DFT results

compound & space group & case & method & remark & result \\
\hline
NbPt3 & Pm-3m & +1% biaxial strain in the (001) plane & PBEsol+SOC & - & density of states within about 0.2 eV of the Fermi level 1.357 states/eV per atom; mean Fermi velocity 2.143 10⁵ m/s; energy relative to the unstrained cell 2.906 meV/atom; mean in-plane stress, positive in tension 3.081 GPa \\
Ti$_{2}$Zr$_{4}$B$_{3}$C & #5 & in the unit cell of Hf$_{2}$Zr$_{4}$B$_{3}$C & HSE06 & - & density of states within about 0.2 eV of the Fermi level 0.363 states/eV per atom \\
Nb$_{3}$Ru & #225 & P = 10 GPa & SCAN & - & density of states within about 0.2 eV of the Fermi level 0.526 states/eV per atom; mean Fermi velocity 5.805 10⁵ m/s \\
tetragonal SnP & - & - & r²SCAN & - & density of states within about 0.2 eV of the Fermi level 0.237 states/eV per atom; mean Fermi velocity 14.04 10⁵ m/s; shear modulus (Hill average) 42.40 GPa; Young's modulus (Hill average) 105.1 GPa; elastic constant C11 172.6 GPa; elastic constant C12 54.55 GPa \\
Ga$_{2}$Al$_{3}$N$_{3}$As$_{2}$ & #44 & - & r²SCAN & - & density of states within about 0.2 eV of the Fermi level 0.051 states/eV per atom \\
Fe4HfSi3 & P4/mmm & - & PBEsol & - & density of states within about 0.2 eV of the Fermi level 0.352 states/eV per atom; shear modulus (Hill average) 128.4 GPa; Young's modulus (Hill average) 327.6 GPa; elastic constant C11 409.0 GPa; elastic constant C12 161.5 GPa; elastic constant C13 163.0 GPa \\
Mg2EuAs2 & P-3m1 & - & r²SCAN & - & density of states within about 0.2 eV of the Fermi level 0.963 states/eV per atom; spin polarisation near the Fermi level 99.84 %; largest spin moment on one atom 6.547 μB \\
InLa$_{2}$Zn$_{3}$Al$_{4}$ & #115 & - & r²SCAN & - & density of states within about 0.2 eV of the Fermi level 0.256 states/eV per atom \\
WTaN$_{2}$ & #156 & - & HISS+SOC & - & density of states within about 0.2 eV of the Fermi level 0.570 states/eV per atom; mean Fermi velocity 2.934 10⁵ m/s \\
HfZrRu2Sb2 & P-4m2 & +1.2% uniaxial strain along [110] & LAK & - & density of states within about 0.2 eV of the Fermi level 1.281 states/eV per atom; energy relative to the unstrained cell 1.370 meV/atom; uniaxial stress, positive in tension 1.724 GPa \\
Sn$_{2}$Ge$_{4}$SiC & #42 & - & AM05 & - & density of states within about 0.2 eV of the Fermi level 0.049 states/eV per atom \\
InGa$_{2}$B$_{2}$Bi$_{5}$ & #160 & - & r²SCAN+SOC & - & density of states within about 0.2 eV of the Fermi level 0.162 states/eV per atom \\
NiAs-type TiS & - & +1.5% shear, axes [11-20] and [1-100] & r²SCAN & - & density of states within about 0.2 eV of the Fermi level 0.608 states/eV per atom; mean Fermi velocity 2.736 10⁵ m/s; energy relative to the unstrained cell 0.383 meV/atom; shear stress 0.719 GPa \\
HfZr$_{2}$Pt$_{3}$In$_{3}$ & #38 & - & r²SCAN+rVV10 & - & density of states within about 0.2 eV of the Fermi level 0.256 states/eV per atom \\
Ca2RhSi & Amm2 & - & r²SCAN & - & density of states within about 0.2 eV of the Fermi level 0.457 states/eV per atom; mean Fermi velocity 4.430 10⁵ m/s; Drude plasma energy (mean over directions) 3.836 eV; resistivity times mean free path, ρλ (mean over directions) 19.62 10⁻¹⁶ Ω m² \\
LaPtSn$_{3}$ & #107 & - & HSE06 & - & density of states within about 0.2 eV of the Fermi level 0.227 states/eV per atom \\
SrCuGaN & #129 & - & v2-sregTM & doubtful & density of states within about 0.2 eV of the Fermi level 0.292 states/eV per atom \\
L10 VPt & - & uniaxial strain ∥ [001]: +2% & HSE06 & - & density of states within about 0.2 eV of the Fermi level 0.422 states/eV per atom; mean Fermi velocity 7.071 10⁵ m/s; energy relative to the unstrained cell 6.175 meV/atom; uniaxial stress, positive in tension 7.860 GPa \\
B$_{4}$N$_{2}$AsP & #6 & - & r²SCAN+rVV10 & - & density of states within about 0.2 eV of the Fermi level 0.014 states/eV per atom \\
WP$_{2}$ & #12 & +3% strain along [100], no Poisson relaxation & SG4 & - & density of states within about 0.2 eV of the Fermi level 0.306 states/eV per atom; energy relative to the unstrained cell 17.77 meV/atom; uniaxial stress, positive in tension 12.69 GPa \\
CaAl$_{2}$GaSi & #107 & in the unit cell of BaAl$_{2}$GaSi & HSE06 & - & density of states within about 0.2 eV of the Fermi level 0.358 states/eV per atom \\
NbAgCo$_{4}$ & #216 & in the unit cell of NbAgCu$_{4}$ & HSE06 & - & density of states within about 0.2 eV of the Fermi level 0.699 states/eV per atom; spin polarisation near the Fermi level -40.74 %; largest spin moment on one atom 1.960 μB \\
CaAg$_{3}$Ga & #107 & in the unit cell of SrAg$_{3}$Ga & r²SCAN & - & density of states within about 0.2 eV of the Fermi level 0.421 states/eV per atom; Drude plasma energy (mean over directions) 5.020 eV; Drude plasma energy (in the basal plane) 5.473 eV; Drude plasma energy (along c) 3.961 eV; resistivity times mean free path, ρλ (mean over directions) 15.43 10⁻¹⁶ Ω m²; resistivity times mean free path, ρλ (in the basal plane) 12.94 10⁻¹⁶ Ω m² \\
BaScPd$_{2}$Ga$_{2}$ & #164 & - & rev-vdW-DF2 & - & density of states within about 0.2 eV of the Fermi level 0.776 states/eV per atom \\
cubic perovskite BaCrO$_{3}$ & #221 & - & r²SCAN+SOC & not the ground state & density of states within about 0.2 eV of the Fermi level 0.696 states/eV per atom; largest spin moment on one atom 2.102 μB; largest orbital moment on one atom, in size 0.035 μB \\
Ag$_{2}$HgSiO$_{4}$ & #121 & - & N12 & - & density of states within about 0.2 eV of the Fermi level 0.234 states/eV per atom \\
La$_{3}$LuS$_{4}$ & #65 & - & HSE06 & - & density of states within about 0.2 eV of the Fermi level 0.413 states/eV per atom \\
LaSc$_{2}$In$_{3}$ & #123 & - & WC & - & density of states within about 0.2 eV of the Fermi level 0.638 states/eV per atom \\
NbWRuCu & #25 & - & PBEsol & - & density of states within about 0.2 eV of the Fermi level 0.789 states/eV per atom; mean Fermi velocity 3.485 10⁵ m/s; Drude plasma energy (mean over directions) 4.770 eV; resistivity times mean free path, ρλ (mean over directions) 9.627 10⁻¹⁶ Ω m² \\
Hf$_{3}$TaCN$_{3}$ & #123 & - & LDA & - & density of states within about 0.2 eV of the Fermi level 0.294 states/eV per atom \\
HfSnSe$_{2}$Te$_{2}$ & #164 & uniaxial strain ∥ [0001]: -3.6% & r²SCAN+D3(BJ) & - & density of states within about 0.2 eV of the Fermi level 0.137 states/eV per atom; energy relative to the unstrained cell 4.078 meV/atom; uniaxial stress, positive in tension -1.324 GPa \\
CsCl-type CoSi & #221 & uniaxial strain ∥ [001]: +1% & PBEsol+SOC & - & density of states within about 0.2 eV of the Fermi level 0.875 states/eV per atom; largest spin moment on one atom 0.464 μB; largest orbital moment on one atom, in size 0.013 μB \\